First-principles data

CoZr₂ (I4/mcm, no. 140) was studied in GGA-PBEsol, where its second-order elastic constant C33 equals 148.3 GPa, its second-order elastic constant C44 equals 27.73 GPa and its ν_VRH equals 0.398.
Within GGA-PBEsol, NiCuLaGe₂ (P4/nmm, no. 129) is found to have a second-order elastic constant C33 of 177.0 GPa, a second-order elastic constant C44 of 74.93 GPa, a ν_VRH of 0.278, a polycrystalline longitudinal elastic wave velocity vl of 5.008 km/s, a transverse elastic wave velocity in the polycrystal of 2.778 km/s and an elastic Debye temperature θD of 357.8 K.